We ran PBEsol on rescaled r²SCAN geometries on a free-standing (111) slab, 0.64 nm thick, of cubic TaC [No. 225] (5-layer slab, Ta-terminated on both sides) (remark: not checked against measurements) and found that its excess energy over the bulk crystal (0 K, surplus atoms referred to Ta metal) is 0.501 eV/atom and its excess energy per nominal surface area (0 K, surplus atoms referred to Ta metal) is 2.35 J/m².
We ran r²SCAN on a free-standing (100) slab, 1.76 nm thick, of cubic TaN [No. 225] (8-layer slab) (remark: not checked against measurements) and found that its excess energy over the bulk crystal (0 K) is 0.014 eV/atom and its excess energy per nominal surface area (0 K) is 0.19 J/m².
We ran PBEsol on rescaled r²SCAN geometries on a free-standing 1.1 nm thick (100) film of AuAl2 [Fm-3m] (7 atomic layers, both faces Al-terminated) (remark: not checked against measurements) and found that its excess energy over the bulk crystal (0 K, surplus atoms referred to Al metal) is 0.330 eV/atom and its excess energy per nominal surface area (0 K, surplus atoms referred to Al metal) is 1.62 J/m².
We ran PBEsol on rescaled r²SCAN geometries on a free-standing (001) slab, 1.99 nm thick, of tetragonal Al3Hf [No. 139] (tI8 D0₂₂ lattice, 9 layers thick, both surfaces Al-terminated) (remark: not checked against measurements) and found that its excess energy over the bulk crystal (0 K, surplus atoms referred to Al metal) is 0.145 eV/atom and its excess energy per nominal surface area (0 K, surplus atoms referred to Al metal) is 1.37 J/m².